Relaxed structures from a DFT study of the aqueous cleavage of the Si-N bond of SiCl(OH)2-NHSiH3 (a cluster model of nitride with leftover Cl) by HF with HCl; 3 further explicit waters, its parts already together

They can include metastable forms and fragments. Learned potentials proposed many of the starting structures.

The reactants' complex (2 Cl, 1 F, 14 H, 1 N, 5 O and 2 Si atoms, singlet), relaxed in B3LYP-D4 in a continuum of water:
25
pbc="F F F"
O -1.335 2.244 0.337
Si 0.195 1.788 0.22
O 0.971 1.34 1.55
Cl 1.258 3.318 -0.629
N 0.272 0.413 -0.968
Si 0.187 0.713 -2.778
F 0.166 -0.66 2.974
Cl -2.006 -1.756 -0.562
O -3.143 0.58 1.175
O 2.379 -1.325 -0.248
O 0.381 -2.327 1.316
H -2.052 1.626 0.703
H 0.649 0.601 2.14
H 1.129 -0.163 -0.764
H -0.084 -0.606 -3.377
H 1.499 1.254 -3.17
H -0.914 1.672 -2.983
H -2.882 -0.244 0.698
H -0.52 -0.255 -0.754
H 0.256 -1.451 2.224
H -3.052 0.368 2.117
H 3.134 -0.942 0.228
H 2.766 -1.894 -0.933
H -0.409 -2.238 0.72
H 1.156 -2.052 0.761

The products' complex (2 Cl, 1 F, 14 H, 1 N, 5 O and 2 Si atoms, singlet), relaxed in B3LYP-D4 in a continuum of water:
25
pbc="F F F"
O -1.275 -2.112 1.625
Si -0.69 -0.853 2.427
O 0.643 -0.183 1.813
Cl -0.422 -1.438 4.381
N 0.379 1.134 -0.752
Si 1.142 2.735 -1.158
F -1.758 0.347 2.486
Cl 1.452 -1.49 -2.185
O -1.446 -1.921 -0.957
O -2.422 0.7 -1.011
O 2.456 -1.708 0.762
H 0.769 0.338 -1.315
H 1.386 -0.777 1.457
H -0.655 1.111 -0.905
H 0.505 3.729 -0.275
H 2.583 2.578 -0.889
H 0.853 2.972 -2.584
H -0.55 -1.851 -1.36
H 3.354 -1.347 0.819
H -1.328 -2.07 0.61
H -1.846 -1.03 -1.072
H -2.924 0.921 -0.209
H -2.95 1.048 -1.747
H 2.225 -1.681 -0.2
H 0.518 0.85 0.24

An intermediate (2 Cl, 1 F, 14 H, 1 N, 5 O and 2 Si atoms, singlet), relaxed in B3LYP-D4 in a continuum of water:
25
pbc="F F F"
O 0.286 -1.663 -1.228
Si -0.778 -1.711 0.052
O -0.507 -0.946 1.493
Cl 0.119 -3.65 0.817
N -1.589 -0.09 -0.588
Si -2.822 0.724 0.475
F -2.191 -2.473 -0.201
Cl 0.075 2.694 -1.215
O 3.209 0.421 0.353
O 1.892 0.38 -1.766
O 1.06 1.454 1.582
H 1.281 -0.408 -1.642
H -0.119 -1.486 2.199
H -0.878 0.637 -0.805
H -3.68 1.529 -0.418
H -3.6 -0.332 1.148
H -2.09 1.572 1.429
H -2.012 -0.296 -1.502
H 0.862 -2.441 -1.312
H 2.501 0.837 0.924
H 3.955 1.043 0.35
H 2.523 0.392 -0.91
H 1.304 1.201 -1.677
H 0.712 1.95 0.809
H 0.486 0.662 1.631
